Calculated properties

Formula, System, Theory, Remark, Reaction energy (from the separated reactants to the adsorbed products) [eV], Reaction energy (from the separated reactants to the separated products) [eV], Desorption energy of the gaseous product [eV]
m-HfO2(-111) with surface chlorine in both bridging (6.9 nm⁻²) and terminal (2.3 nm⁻²) positions, "reaction Cl* + aniline → NHPh* + HCl, 1.31 nm² cell", optB88-vdW//r²SCAN+rVV10, not checked against measurements; includes the strain of a crowded layer, 0.44, 0.70, 0.26